DFT results

Crystal  Case  Method  Remark  Result
polar o-phase (Pca21) ZrO2 (010) film with 6 layers of metal ions and vacuum on both sides  polar axis c, 2×1 cell, bare, doped with 1 Ti for Zr per 54 Å² cell, dopants in the outermost cation layer  r2SCAN on r2SCAN+rVV10 geometries  not checked against measurements  solution energy (taking up rutile TiO2 and giving off monoclinic ZrO2) -0.512 eV per Ti; change on doping in the vacuum-level step (face near the dopants minus far face) -0.13 eV
polar o-phase (Pca21) Hf0.5Zr0.5O2 (010) film with 6 layers of metal ions and vacuum on both sides  polar axis c, Hf and Zr in alternate planes, 2×1 cell, bare, doped with 1 Ti for Hf per 53 Å² cell, dopants in the outermost cation layer  r2SCAN on r2SCAN+rVV10 geometries  not checked against measurements  solution energy (taking up rutile TiO2 and giving off monoclinic HfO2) -0.620 eV per Ti; change on doping in the vacuum-level step (face near the dopants minus far face) -0.18 eV